| crystal | space group | system | theory | remark | result |
|---|---|---|---|---|---|
| gas-phase reaction InH2(SiH3) → InH2 + SiH3 | - | - | a collision-limit estimate on PBE0-D3(BJ) | not checked against measurements | log10 of an upper bound on the high-pressure rate constant in s⁻¹ (200 °C) -11.2; log10 of an upper bound on the high-pressure rate constant in s⁻¹ (300 °C) -6.3; log10 of an upper bound on the high-pressure rate constant in s⁻¹ (400 °C) -2.9 |
| hexagonal GaN | - | complex formed by Ge at the Ga position and Al at the Ga position, q = +1 | r2SCAN meta-GGA | such values missed their lab check, which had only other elements | initial-state Ga 2p binding-energy shift from the perfect crystal (mean over 2 atoms 2.7 Å from the defect's centre) 0.49 eV; initial-state Ga 2p binding-energy shift from the perfect crystal (mean over 2 atoms 2.8 Å from the defect's centre) 0.50 eV; initial-state Ga 2p binding-energy shift from the perfect crystal (mean over 2 atoms 3.5 Å from the defect's centre) 0.31 eV; initial-state Ga 2p binding-energy shift from the perfect crystal (one atom 4.0 Å from the defect's centre) 0.30 eV; initial-state Ga 2p binding-energy shift from the perfect crystal (mean over 2 atoms 4.6 Å from the defect's centre) 0.28 eV |
| MoOF₄ adsorbed on Mo(110) with an Zn precoverage of 14.3 nm⁻² | - | slab cell with a surface area of 1.12 nm² | optB88-vdW//rev-vdW-DF2 | the same calculation in rev-vdW-DF2 missed its lab check on clean surfaces; it may split as it lands; it binds differently on the clean surface | change in adsorption energy from the clean surface (positive if weaker) 2.30 eV |
| gaseous Se2 | - | name: diselenium | binary-encounter-Bethe (BEB) theory on G0W0 levels//ωB97X-D3(BJ) | not checked against measurements | total electron-impact ionization cross section at 70 eV 8.78 Å²; total electron-impact ionization cross section at 100 eV 8.00 Å²; total electron-impact ionization cross section at 200 eV 5.78 Å²; total electron-impact ionization cross section at 500 eV 3.15 Å²; total electron-impact ionization cross section at 1000 eV 1.85 Å² |
| AlN(10-10), with one NH2 on each top Al and one H on each top N | - | band of the scissor of NH2 bonded to Al and Hf (one mode per cell) at the reacting site after the step N-H* + N-Hf(NH2)3* → (N)2Hf(NH2)2* + NH3 (earlier: HfCl4 binds at N-H and loses Cl as HCl, then NH3 replaces the grafted group's Cl with NH2, releasing HCl (three times)), 0.9 nm² cell | r2SCAN+rVV10 | the product may have lower forms | harmonic wavenumber 1477 cm-1; harmonic wavenumber with D in place of H 1085 cm-1 |
| amorphous 2:3:1 indium-gallium-zinc oxide | - | Zn atom (bonded to 4 O at 1.88 to 2.03 Å), non-defective cell, melt-quench realization 7 | LAK on r2SCAN geometries | such values missed their lab check; a learned potential made the glass | quadrupole coupling C_Q of ⁶⁷Zn -21.4 MHz |
| a-SiO₂/a-InGaZnO₄ stack (model 2) | - | Si atom (bonded to 3 O at 1.59 Å and 1 Cl at 2.12 Å; bonded to the added Cl; 1.8 Å into the amorphous SiO2 from the interface) at an O vacancy with added Cl (charge +1; 0.4 Å into the amorphous SiO2 from the interface) in a stack | PBEsol ΔSCF on HSE06 geometries | atoms' shifts narrowly missed their lab check; one small model of the interface; includes a wider rearrangement of the stack; the frozen core made Si's shifts 12% too large in test molecules | core-level Si 2p binding-energy shift (relative to the same atom without the defect) 0.75 eV; initial-state part of the Si 2p shift (relative to the same atom without the defect) 0.87 eV; final-state (screening) part of the Si 2p shift (relative to the same atom without the defect) -0.12 eV |
| solid In(C9H19N)(C3HF6O)3 (C9H19N has SMILES CC1(C)CCCC(C)(C)N1, C3HF6O has SMILES [O-]C(C(F)(F)F)C(F)(F)F) | - | molecular crystal, space group P21/c, Z = 4 in the primitive cell | rev-vdW-DF2 | this method missed its lab check on differences between like compounds; melting and decomposition are ignored; this method overstates metal-organics' vapor pressures, on average over tenfold; a very soft mode may overstate the entropy and pressure; this functional's sublimation energies depend on the pseudopotentials | log10 of the vapor pressure in Pa (75 °C) -0.8 |
| (110) surface of germanium with every outermost atom terminated by a single hydrogen atom | - | etch step (*Ge)(*GeH)GeF2 + HF(g) + HF(g) → (*Ge)GeF3 + *GeH2 + HF(g) (HF breaking the Ge-Ge chain bond, with a second HF as the proton's relay; once the site has reacted with 1 HF), A_cell = 1.36 nm² | HSE06-D3(BJ)//r2SCAN+rVV10 with a ωB97M-V cluster correction | r2SCAN+rVV10 missed its lab check on barriers | activation barrier (from the adsorbed state) 2.34 eV; transition-state energy (relative to the separated reactants) 1.59 eV; reverse barrier (from the adsorbed products) 1.55 eV |
| bare (0001) surface of α-Al₂O₃ | - | reaction AlMe2* → AlMe* + Me* (further dissociation; following AlMe3 → AlMe2* + Me*; the grafted Al is bonded to three O of the surface), in-plane supercell area 1.37 nm² | ωB97M-V//r2SCAN+rVV10 | not checked against measurements; other bonds change too | reaction energy -0.39 eV |
| the reaction Rh(MeCp)(chd)* + O* → Rh(MeCp)* + cyclo[CH(O)CH2CH2CHCHCH]* on Rh(111) | - | chd: 1,3-cyclohexadiene | rev-vdW-DF2 | this method puts whole depositions too far uphill | reaction energy (each species adsorbed separately) -1.68 eV |
| 4H-SiC | - | complex formed by the N interstitial and As at the Si position, 4H polytype, charge +1, C1 symmetry, atom: the defect's N, with 1 C and 2 Si as neighbours | r2SCAN meta-GGA | - | single-atom (Einstein) wavenumber (stiffest axis, with all other atoms held) 1035 cm-1; single-atom (Einstein) wavenumber (middle axis, with all other atoms held) 904 cm-1; single-atom (Einstein) wavenumber (softest axis, with all other atoms held) 352 cm-1 |
| wet-etch step in which aqueous OH⁻ breaks the Sn-O bond of the SnO₂ cluster model Sn(OH)₃-OSn(OH)₃ | - | extra explicit H2O: 6, etchant: 1 mol/L, reaction type: hydrolysis | ωB97M-V/C-PCM//B3LYP-D4 | this method missed its lab check; the metal has fewer neighbors than in many solids, so may react far more easily than its film; the metal may hold too few waters; ωB97M-V's barriers on metals are below measured ones; forms with a further bridge, which can be much lower, were left out | Gibbs energy barrier at 25 °C (largest rise from the reactants or any minimum reached first) 37.5 kJ/mol; log10 of the Eyring rate per bond in s⁻¹ (25 °C, 1 mol/L of etchant) 6.2 |
| HfF4(100) | - | reaction Hf* + en(g) → Hf(en)* (en = ethylenediamine) at a top Hf atom (originally bonded to 6 F), 1.52 nm² cell | rev-vdW-DF2//r2SCAN+rVV10 | not checked against measurements | reaction energy of the ligand's uptake -2.61 eV |
| W | Im-3m | ordered alloy with Ti on 1 of 16 W sites, neutral W15Ti cell of symmetry Pm-3m, in tension along [100], other stresses relaxed | r2SCAN meta-GGA | - | true tensile stress (at 1% tensile strain) 4.23 GPa; true tensile stress (at 2.5% tensile strain) 10.1 GPa; true tensile stress (at 5% tensile strain) 18.2 GPa; true tensile stress (at 7.5% tensile strain) 24.2 GPa; true tensile stress (at 10% tensile strain) 28.4 GPa; true tensile stress (at 12.5% tensile strain) 31.5 GPa |
| triclinic ordered GeSe₀.₇₅S₀.₂₅ | P1̄, No. 2 | Ag at the Ge position, ordered alloy, host site 2i (neighbors: 1 × S, 2 × Se, ⟨d⟩ = 2.53 Å) | DD-RSH-CAM | a further charge may be stable; this method missed its lab check | highest stable charge 0.00 e; lowest stable charge -1 e |
| diffusion of the interstitial O along the coincidence interface of Si-terminated CoSi2(111) with bcc Ta(110) | - | domain matching at 5:8 surface unit cells, 24.7° twist, Ta carrying strains of 0.5% and -1.5% | RPBE | the same calculation in r2SCAN missed its lab check; an idealized interface | segregation energy from the same defect in bulk CoSi2 (negative if bound) -2.60 eV |
| bare tetragonal SrTiO3(001), SrO-ended | - | ordered monolayer of the thiol C12H26S (R-SH → RS* + H*, R = dodecyl, H* on a surface anion) | rev-vdW-DF2 | not checked against measurements; a small difference, which magnifies errors; at one density or more, protons moved, so the layer isn't quite the equation's product | reaction energy per added molecule (on going from 3.30 to 4.95 per nm², negative if favourable) -1.8 eV |
| hexagonal La2O3 | P-3m1 | Ni on La's site, net spin 4 μB at charge +1 and 3 μB at charge 0 | HSE06 hybrid DFT | the same atoms are lower as another defect; such energies were too low in their lab check | vertical emission energy if radiative (electron capture at charge +1) 3.38 eV |
| amorphous InGaO_x (In/Ga = 2/1) | - | In atom (bonded to 5 O; 3.91 Å from the defect) at an O vacancy with one H 4.4 Å away (charge +1; as H on metal; the missing O was bonded to 1 In and 2 Ga; the metals nearest to the vacant site are Ga at 2.1 Å, Ga at 2.5 Å, In at 2.7 Å, In at 3.1 Å and Ga at 3.2 Å) | r2SCAN meta-GGA | not checked against measurements; a learned potential made the glass; without the cell's charged background, about 0.2 eV higher per unit of positive charge; with the core hole its sign may differ | initial-state In 1s binding-energy shift (relative to its element's mean in the defect-free film) 0.12 eV; initial-state In 1s binding-energy shift (relative to the same atom without the defect) 0.01 eV |
| bixbyite In2O3 | Ia-3 | C on O's site next to Ga on In's site, charge +3, spin 1/2, on the In site with 6 O at a mean 2.19 Å, about C1 symmetry, nucleus: In with 5 O at 2.06 to 2.17 Å, 3.53 Å from the atom with the most spin | r2SCAN on HSE06 geometries | probably depends on the cell's size | quadrupole coupling eQVzz/h of ¹¹⁵In 65.2 MHz; net spin on the atom (in its Voronoi cell) 0.045 electrons |
| shorted metal-ferroelectric-metal structure of Pca2_1 ZrO₂(001) with Mo(110) as top and bottom electrodes | - | 8 cation planes thick, bcc Mo strained to fit the film, abrupt single-domain model, polarization counted from cubic fluorite, with 1 O removed for each outermost cation at its top interface | TASK on r2SCAN+rVV10 geometries | not checked against measurements | difference between the polarities in the two interfaces' mean electron barrier (polarized up minus down) -0.54 eV |
| Zn at the coincidence interface of Rh(111) with Ta-terminated WC-type TaN(0001) | - | one solute atom per 1.00 nm², matched at 16:13 surface cells, rotated by 13.9°, TaN strained by 1.5% and 1.5% | RPBE | the same calculation in r2SCAN missed its lab check; an idealized interface, with no sites tried inside the TaN; the conductor would break within itself first | Rice-Wang change in the work of separation per solute atom (negative if embrittling) (solute on the TaN fracture surface) -0.15 eV |
| AlClI* → AlI* + Cl* on the Al-terminated Ni₂Al₃(101̄1) surface | - | - | RPBE//rev-vdW-DF2 | - | activation barrier from the adsorbed reactant 0.28 eV |